First-principles data

1. Hf2NbC2N (P-3m1), no spin: r2SCAN E_f -1.27 eV atom⁻¹
2. BaPd2Y (Pmmn): r2SCAN E_f -0.71 eV atom⁻¹
3. AcMg4N12NaZn12 (P1): r²SCANh E_f -0.30 eV atom⁻¹
4. alpha-NaFeO2-type HfN2Sr: r²SCAN+rVV10 E_f -1.68 eV atom⁻¹
5. AlC3Y3 (P6_3/m): r²SCAN+rVV10 E_f -0.45 eV atom⁻¹
6. InS9Sc8Se3 (P-3m1): r2SCAN E_f -1.95 eV atom⁻¹
7. BaGeORuZr (P4/nmm): r2SCAN E_f -1.50 eV atom⁻¹
8. BiHf16O44Ti5 (P1): r2SCAN E_f -3.53 eV atom⁻¹